| crystal | space group | method | result |
|---|---|---|---|
| Lu6Ni2Sn | Immm | DFT (r2SCAN) | N(EF) including spin-orbit coupling 0.65 per eV per atom |
| CaAu4Zn2 | I4/mmm | DFT (r2SCAN) | C11 138 GPa; C12 104 GPa; C13 71.6 GPa; C33 189 GPa; C44 12.3 GPa; C66 19.6 GPa |
| Ti5Pt6Al | Cmmm | DFT (r2SCAN) | Ti 3d orbital occupancy per atom 2.9; occupied Ti 3d band center relative to the Fermi level -2.26 eV; Pt 5d orbital occupancy per atom 8.9; occupied Pt 5d band center relative to the Fermi level -4.27 eV; Al 3p orbital occupancy per atom 2.5; occupied Al 3p band center relative to the Fermi level -4.16 eV |
| BaPd2Se4 | P21/m | r2SCAN+rVV10 | principal EFG component Vzz at the Ba site -3.61 ×10²¹ V/m²; ηQ(Ba) 0.09; magnitude of the Ba quadrupole coupling constant 20.6 MHz; position of the highest-frequency peak in the barium NQR spectrum 10.3 MHz |